Within r2SCAN, Zr$_4$CoBi$_2$ (space group I4/mcm) is found to have an average volume of zirconium atoms by Bader partitioning of 17.3 Å3, an average volume of cobalt atoms by Bader partitioning of 18.6 Å3 and an average volume of bismuth atoms by Bader partitioning of 37.0 Å3.

Within r2SCAN, CaCdF$_4$ (space group P4/mmm) is found to have an average volume of calcium atoms by Bader partitioning of 11.2 Å3, an average volume of cadmium atoms by Bader partitioning of 13.8 Å3 and an average volume of fluorine atoms by Bader partitioning of 13.6 Å3.